DFT results

PET-OMAD-S (machine-learned potential) gives Ge1 Li1 P1 (space group R3m) an enthalpy of formation of -0.4 eV atom⁻¹.
PBEsol predicts that Hg4TeS3 (space group P-43m) has an enthalpy of formation of -0.1 eV atom⁻¹.
LDA predicts that Ag8 W1 (space group I4/mmm) (remark: doubtful: it includes the strain energy of another functional's geometry) has an enthalpy of formation of 0.3 eV atom⁻¹.
LDA gives C2 Cl1 F1 La2 N4 (space group Pm) (remark: doubtful: it includes the strain energy of another functional's geometry) an enthalpy of formation of -1.6 eV atom⁻¹.
r2SCAN predicts that Lu2 O6 W1 (space group I$\bar{4}$2m) has an enthalpy of formation of -3.2 eV atom⁻¹.
r2SCAN gives Ba2 O1 P2 Pb2 (space group I4/mmm) an enthalpy of formation of -1.0 eV atom⁻¹.
BEEF-vdW gives H1 Sn1 Zr3 (space group Pm$\bar{3}$m) an enthalpy of formation of -0.4 eV atom⁻¹.
PBEsol predicts that Hg1 Mg3 O4 (space group P4/nmm) has an enthalpy of formation of -2.0 eV atom⁻¹.